Simulation summary

- hexagonal SnNi$_{2}$Sb in P$\bar{6}$m2: PBEsol bulk modulus 132 GPa
- orthorhombic MgCu$_{2}$SiS$_{2}$Te$_{2}$ in Fmm2: PBEsol bulk modulus 63 GPa
- tetragonal GaAlSrGe$_{2}$ in I$\bar{4}$m2: PET-MAD-S 1.6 (machine-learned potential) (remark: doubtful: it relaxed to a cell whose proportions differ from the given one's by over 8%) bulk modulus 48 GPa
- tetragonal PtPdRh$_{8}$ in P4/m: MACE-MPA-0 (machine-learned potential) bulk modulus 261 GPa
- orthorhombic Ni$_{3}$Nb$_{2}$ in Immm: MACE-MPA-0 (machine-learned potential) bulk modulus 192 GPa
- triclinic InAl$_{3}$P$_{2}$AsSb in P1: PBEsol bulk modulus 69 GPa
- AgCuHgGeS4 in I-4: PBEsol bulk modulus 73 GPa
- Al2Sn4O11 in P-1: SevenNet-0+D3(BJ) (machine-learned potential) bulk modulus 131 GPa
- monoclinic AlWO$_{4}$ in P2$_{1}$/c: r2SCAN bulk modulus 246 GPa
- Ti3InB in Pm-3m: optPBE-vdW bulk modulus 123 GPa
- orthorhombic CuAgLa$_{2}$ in Amm2: PBEsol bulk modulus 53 GPa
- trigonal TiWNbO$_{9}$ in P3m1: PET-OMat-S (machine-learned potential) bulk modulus 149 GPa
- rhombohedral Al$_{3}$GaP$_{2}$Sb$_{2}$ in R3m: GAM bulk modulus 56 GPa
- Mg4LaCd in P4/mmm: MACE-MPA-0 (machine-learned potential) bulk modulus 36 GPa
- orthorhombic Co$_{5}$Si in Cmmm: PET-OMat-S (machine-learned potential) bulk modulus 173 GPa
- orthorhombic CdLi$_{2}$GeSe$_{2}$Te$_{2}$ in Fmm2: MACE-MPA-0 (machine-learned potential) bulk modulus 26 GPa
- trigonal Al$_{3}$GaB$_{2}$Sb$_{6}$ in P3m1: PET-OMAD-S (machine-learned potential) bulk modulus 60 GPa
- Zr2Co2FeNi in C2/m: EAM (force field) bulk modulus 170 GPa
- B2 RuAl in Pm-3m: PBEsol bulk modulus 221 GPa; vs measured: bulk modulus 208 GPa
- orthorhombic PdPt$_{2}$NiV$_{2}$ in Pmm2: PBEsol bulk modulus 253 GPa
- cubic PtRuZrSc in F$\bar{4}$3m: PET-OMat-S (machine-learned potential) bulk modulus 154 GPa
- HfZrTi2Si4 in Pm: PBEsol bulk modulus 155 GPa
- orthorhombic Cr$_{3}$MnW$_{2}$ in Amm2: PBEsol bulk modulus 292 GPa
- trigonal Zn$_{2}$Pd$_{2}$MgSr in P$\bar{3}$m1: PBEsol bulk modulus 66 GPa
- SnSi3O8 in P2/m: PET-OMAD-S (machine-learned potential) bulk modulus 259 GPa
- V2Tl in I4/mmm: HISS bulk modulus 157 GPa
- cubic MnCr$_{2}$Ti in F$\bar{4}$3m: BEEF-vdW bulk modulus 215 GPa
- tetragonal Al$_{4}$Ga$_{3}$InSr$_{2}$Ba$_{2}$ in I4mm: PBEsol bulk modulus 35 GPa
- tetragonal La$_{2}$Mg$_{3}$Sr in P4/mmm: MACE-MPA-0 (machine-learned potential) bulk modulus 32 GPa
- rhombohedral GaPdCaGe in R3m: PBEsol bulk modulus 70 GPa
- trigonal HfTa$_{2}$SiC$_{4}$ in P3m1: MACE-MPA-0 (machine-learned potential) bulk modulus 165 GPa
- Al5NP4 in R3m: PET-OMAD-S+D3(BJ) (machine-learned potential) bulk modulus 98 GPa